* second transition state in the aqueous cleavage of the Si-O bond of Si(OSi(OH)3)2(OH)-OSi(OH)3 (a cluster model of SiO2) by water (helped by H3PO4), 3 further explicit waters, etchant at 1 mol/L, associative path; at this point: H transfer: ωB97M-V/SMD//B3LYP-D4 WBI(Si–O_leaving) 0.47, IAO atomic charge at the Si centre 1.90 e, IAO charge q(O) of the leaving atom -0.91 e
* the second transition state in the aqueous cleavage of the Si-O bond of Si(OSiH3)(OH)2-OSiH3 (a cluster model of SiO2) by water, 6 further explicit waters, in pure water, associative path; at this point: H transfer: ωB97M-V/SMD//B3LYP-D4 WBI(Si–O_leaving) 0.41, IAO atomic charge at the Si centre 1.87 e, IAO charge q(O) of the leaving atom -0.90 e
* second intermediate in the aqueous cleavage of the Si-O bond of Si(OH)2F-OH by water, 3 further explicit waters, in pure water, associative path; at this point: adduct: ωB97M-V/SMD//B3LYP-D4 WBI(Si–O_leaving) 0.51, IAO atomic charge at the Si centre 1.92 e, IAO charge q(O) of the leaving atom -0.84 e
* first transition state in the aqueous cleavage of the Si-O bond of Si(CF3)(OH)2-OSiH3 (a cluster model of a low-k film or a silane's monolayer) by water, 3 further explicit waters, in pure water, associative path; at this point: Si-O forms: ωB97M-V/SMD//B3LYP-D4 WBI(Si–O_leaving) 0.70, IAO atomic charge at the Si centre 1.76 e, IAO charge q(O) of the leaving atom -1.02 e, bond order (Wiberg) of the nascent Si–O bond 0.19
* first transition state in the aqueous cleavage of the Si-O bond of Si(OH)2-O in the ring Si(OH)2O(SiH2O) (a cluster model of strained SiO2) by H3PO4 with H3O⁺, 3 further explicit waters, etchant at 1 mol/L, its parts already together, associative path; at this point: Si-O forms: ωB97M-V/SMD//B3LYP-D4 WBI(Si–O_leaving) 0.65, IAO atomic charge at the Si centre 1.92 e, IAO charge q(O) of the leaving atom -1.01 e, bond order (Wiberg) of the nascent Si–O bond 0.13
* first transition state in the aqueous cleavage of the Si-O bond of Si(CH3)(OH)2-OSi(OH)3 (a cluster model of a low-k organosilicate) by HF with HCl, 3 further explicit waters, etchant at 1 mol/L, its parts already together, associative path; at this point: Si-F forms and 2 H transfers: ωB97M-V/SMD//B3LYP-D4 WBI(Si–O_leaving) 0.72, IAO atomic charge at the Si centre 1.82 e, IAO charge q(O) of the leaving atom -1.01 e, bond order (Wiberg) of the nascent Si–F bond 0.20
* second intermediate in the aqueous cleavage of the Si-O bond of Si(OH)F2-OH by water, 3 further explicit waters, in pure water, associative path; at this point: adduct: ωB97M-V/SMD//B3LYP-D4 WBI(Si–O_leaving) 0.64, IAO atomic charge at the Si centre 1.96 e, IAO charge q(O) of the leaving atom -0.86 e
* second intermediate of Si-O bond breaking in the aqueous etching of SiO<sub>2</sub> by HF (modeled with the Si(OH)<sub>2</sub>F-OSiH<sub>3</sub> cluster), 6 further explicit waters, etchant at 1 mol/L, associative path; at this point: adduct: ωB97M-V/SMD//B3LYP-D4 WBI(Si–O_leaving) 0.37, IAO atomic charge at the Si centre 1.97 e, IAO charge q(O) of the leaving atom -0.88 e
* SiF<sub>3</sub>-OSi(OH)<sub>3</sub> cluster model of SiO<sub>2</sub> at the third transition state of silicon–oxygen bond scission by HF<sub>2</sub>⁻ in water, 6 further explicit waters, etchant at 1 mol/L, associative path; at this point: H transfer: ωB97M-V/SMD//B3LYP-D4 WBI(Si–O_leaving) 0.42, IAO atomic charge at the Si centre 2.00 e, IAO charge q(O) of the leaving atom -0.90 e
* the fifth transition state in the aqueous cleavage of the Si-O bond of SiF2-O in the ring SiF2O(SiH2O) (a cluster model of strained SiO2) by H3PO4, 3 further explicit waters, etchant at 1 mol/L, associative path; at this point: Si-O breaks: ωB97M-V/SMD//B3LYP-D4 WBI(Si–O_leaving) 0.22, IAO atomic charge at the Si centre 1.95 e, IAO charge q(O) of the leaving atom -0.89 e
* INT2, acid hydrolysis of the Si–O bond of cluster Si(OSiH<sub>3</sub>)(OH)<sub>2</sub>–OSiH<sub>3</sub> (models SiO<sub>2</sub>) with H<sub>3</sub>O⁺ in water, 6 further explicit waters, etchant at 1 mol/L, associative path; at this point: adduct: ωB97M-V/SMD//B3LYP-D4 WBI(Si–O_leaving) 0.41, IAO atomic charge at the Si centre 1.88 e, IAO charge q(O) of the leaving atom -0.84 e
* fifth transition state in the aqueous cleavage of the Si-O bond of SiF3-OHf(OH)3 (a cluster model of a silicate of Hf) by HF, 3 further explicit waters, etchant at 1 mol/L, associative path; at this point: Si-O breaks: ωB97M-V/SMD//B3LYP-D4 WBI(Si–O_leaving) 0.09, IAO atomic charge at the Si centre 2.03 e, IAO charge q(O) of the leaving atom -0.84 e